Simulation summary

Crystal  Case  Theory  Remark  0 K dissociation energy [eV]
gas-phase dissociation Nb(NtBu)(OH)3⁺ → Nb(OH)3 + NtBu⁺ (rearranged)  -  ωB97M-V//ωB97X-D3(BJ)  not checked against measurements; a ground state's spin is unsure  3.18
gas-phase OH elimination from PtO(OH)₂⁻ yielding PtO(OH)⁻  -  ωB97M-V//ωB97X-D3(BJ)  not checked against measurements  2.10
gas-phase dissociation P(tBu)⁻ → P + tBu⁻  -  ωB97M-V//ωB97X-D3(BJ)  not checked against measurements  3.44
reaction PH₂(OH)⁺(g) → PH(OH)⁺(g) + H(g)  -  ωB97M-V//ωB97X-D3(BJ)  not checked against measurements  2.27
the gas-phase dissociation TeO2(OH)⁺ (rearranged) → TeO(OH)⁺ + O  -  ωB97M-V//ωB97X-D3(BJ)  not checked against measurements  1.99
TeCl(NH₂)⁺ → Cl⁺ + Te(NH₂) in the gas phase  -  ωB97M-V//ωB97X-D3(BJ)  not checked against measurements  7.37
the gas-phase dissociation SnH3(OH)⁻ → SnH2(OH) + H⁻  -  ωB97M-V//ωB97X-D3(BJ)  not checked against measurements; the ion is at best metastable  2.29
gas-phase dissociation toluene⁺ → CH2Ph + H⁺  -  ωB97M-V//ωB97X-D3(BJ)  not checked against measurements  8.65
MoO₂Cl₂⁺ → O⁺ + MoOCl₂ in the gas phase  -  ωB97M-V//ωB97X-D3(BJ)  not checked against measurements  7.87
gas-phase dissociation Rh(O2CH)2⁺ → Rh(O2CH) + O2CH⁺ (rearranged)  -  ωB97M-V//ωB97X-D3(BJ)  not checked against measurements; a ground state's spin is unsure  2.06
dissociation of SiCl₂(CO)⁻ into SiCl(CO)⁻ and Cl in the gas phase  -  ωB97M-V//ωB97X-D3(BJ)  not checked against measurements  3.60
dissociation of SnH₂I₂⁻ into SnH₂I⁻ and I in the gas phase  -  ωB97M-V//ωB97X-D3(BJ)  not checked against measurements  1.67
the gas-phase dissociation VH3⁻ → VH2⁻ + H  -  ωB97M-V//ωB97X-D3(BJ)  not checked against measurements  3.03
fragmentation of gas-phase CH₂(SiH₃)₂⁺ to SiH₃⁺ and neutral CH₂SiH₃  parent molecule: 1,3-disilapropane  ωB97M-V//ωB97X-D3(BJ)  not checked against measurements  1.82
gas-phase dissociation Sb(iPr)Cl2⁻ → SbCl2 + iPr⁻  -  ωB97M-V//ωB97X-D3(BJ)  not checked against measurements  4.15
gas-phase dissociation HfCp(NMe2)⁺ (rearranged) → Hf(NMe2) + Cp⁺  -  ωB97M-V//ωB97X-D3(BJ)  not checked against measurements  6.96
gas-phase dissociation ZrF4(CO)⁺ (in loosely held pieces) → ZrF4 + CO⁺  -  ωB97M-V//ωB97X-D3(BJ)  not checked against measurements; DFT may falsely share the charge between the ion's pieces  2.23
the gas-phase dissociation ZnCl(OAc)⁺ (rearranged) → ZnCl⁺ + OAc  -  ωB97M-V//ωB97X-D3(BJ)  not checked against measurements  3.01
the gas-phase dissociation IrF(CO)⁻ → IrF⁻ + CO  -  ωB97M-V//ωB97X-D3(BJ)  not checked against measurements  3.90
reaction SiHClBr⁺(g) → SiHBr⁺(g) + Cl(g)  -  ωB97M-V//ωB97X-D3(BJ)  not checked against measurements  4.63
reaction CoFCl⁺(g) → CoCl⁺(g) + F(g)  -  ωB97M-V//ωB97X-D3(BJ)  not checked against measurements  2.81
unimolecular decomposition SnCl₂I₂⁻ → I⁻ + SnCl₂I in vacuum  -  ωB97M-V//ωB97X-D3(BJ)  not checked against measurements  2.06
gas-phase dissociation InMe2(OH)⁺ → InMe2⁺ + OH  -  ωB97M-V//ωB97X-D3(BJ)  not checked against measurements  1.14
anion fragmentation (In(SH)₃⁻ → In(SH)₂ + SH⁻, gas phase)  -  ωB97M-V//ωB97X-D3(BJ)  not checked against measurements  2.32